bare W(110), reaction [C4H12NSi]* + Zr(NMe2)4 → NMe2* + [C4H12NSi]Zr(NMe2)3* (Zr(NMe2)4 = tetrakis(dimethylamido)zirconium) at a full inhibitor layer of bis(dimethylamino)dimethylsilane (bound by SiMe2(NMe2)2 → SiC4H12N* + C2H6N*; 1.3 per nm²), 1.48 nm² cell, gas at 10 Pa by transition-state theory on r²SCAN+rVV10 (remark: not checked against measurements; from a constrained structure, not a true saddle; the final products' energy is unknown; with estimated vibrations) → lg(r_net / s⁻¹) per site, competing pathways excluded, T = 150 °C -31.7, lg(r_net / s⁻¹) per site, competing pathways excluded, T = 250 °C -27.0, lg(r_net / s⁻¹) per site, competing pathways excluded, T = 350 °C -23.8
methyl-terminated amorphous SiO2 with residual OH (2.8 Si-CH3 and 1.4 OH per nm²), a model of SiOCH, reaction O-H* + Ru(EtCp)(NC4H4) → O-Ru(EtCp)* + pyrrole (Ru(EtCp)(NC4H4) = (ethylcyclopentadienyl)(pyrrolyl)ruthenium) at a full inhibitor layer of bis(dimethylamino)dimethylsilane (bound by SiMe2(NMe2)2 + H* → SiC4H12N* + C2H7N; 0.7 per nm²), 10 Pa gas pressure, 1.45 nm² cell by transition-state theory on optB88-vdW//r²SCAN+rVV10 (remark: not checked against measurements; from a constrained structure, not a true saddle; one patch of a glass that a learned potential made; the slab may have a lower form; the true top may be higher; with estimated vibrations) → lg(r_net / s⁻¹) per site, competing pathways excluded, T = 150 °C -8.5, lg(r_net / s⁻¹) per site, competing pathways excluded, T = 250 °C -6.3, lg(r_net / s⁻¹) per site, competing pathways excluded, T = 350 °C -4.9
amorphous Si3N4 with surface densities of 4.3 NH2 and 4.3 NH per nm², reaction C4H11N* → C4H8 + H2N* + H* at a full inhibitor layer of butylamine (bound by BuNH2 → C4H11N*; 1.7 per nm²), A = 1.16 nm² per cell by transition-state theory on rev-vdW-DF2//r²SCAN+rVV10 (remark: r2SCAN+rVV10 missed its lab check on layers' densities and losses; its edge-sharing tetrahedra may be unusually reactive; one patch of a glass that a learned potential made; other bonds change too; the initial surface has a lower form; the loss may only thin the layer; the slab has a lower form) → lg(r_net / s⁻¹) per site, competing pathways excluded, T = 150 °C -4.4, lg(r_net / s⁻¹) per site, competing pathways excluded, T = 250 °C -1.2, lg(r_net / s⁻¹) per site, competing pathways excluded, T = 350 °C 1.1, lg(r_net / s⁻¹) per site, competing pathways excluded, T = 450 °C 2.7
non-crystalline HfO2 with 6.7 surface OH groups per square nanometer, reaction O-H* + APTES → O-Si(OEt)2(C3H8N)* + EtOH (APTES = (3-aminopropyl)triethoxysilane), 10 Pa gas pressure, 1.19 nm² cell by transition-state theory on rev-vdW-DF2//r²SCAN+rVV10 (remark: this method missed its lab check on sticking probabilities; one patch of a glass that a learned potential made; with estimated vibrations) → lg(r_net / s⁻¹) per site, competing pathways excluded, T = 150 °C 1.1, lg(r_net / s⁻¹) per site, competing pathways excluded, T = 250 °C 2.0, lg(r_net / s⁻¹) per site, competing pathways excluded, T = 350 °C 0.8, lg(r_net / s⁻¹) per site, competing pathways excluded, T = 450 °C 0.0